Simulation summary

Co7 Cu1 Ta4 (No. 12) by PBEsol → near-Fermi-level density of states (DOS, window half-width ≈ 0.4 eV) 1.337 states/eV per atom
Ni3GeSi2 (P21/m) by PBEsol → near-Fermi-level density of states (DOS, window half-width ≈ 0.4 eV) 0.306 states/eV per atom
S2 Se2 Ta1 W1 (No. 156), at the lattice parameters of WVS₂Se₂ by PBE+D3(BJ) → near-Fermi-level density of states (DOS, window half-width ≈ 0.4 eV) 0.352 states/eV per atom
C6 Mo2 Ta3 V1 (No. 6), biaxially strained by -1.5% in the (100) plane by PBE → near-Fermi-level density of states (DOS, window half-width ≈ 0.4 eV) 0.446 states/eV per atom, ΔE vs. the undeformed cell 9.928 meV per atom, direction-averaged in-plane stress σip (positive for tension) -9.382 GPa